[LAK with a full core hole on r²SCAN geometries] low-density a-InGaZnO4 (ρ = 5.24 g/cm³), O atom (neighbours Ga at 1.83 Å (which has 4 O), Ga at 1.89 Å (4 O), Zn at 1.94 Å (4 O)), defect-free quenched configuration #4, spectral broadening 1 eV, measured ZnO peak used as the energy calibration standard (remark: not checked against measurements; a learned potential made the glass): maximum cross section σ_max of the sole O K-edge absorption peak = 1.10 Mb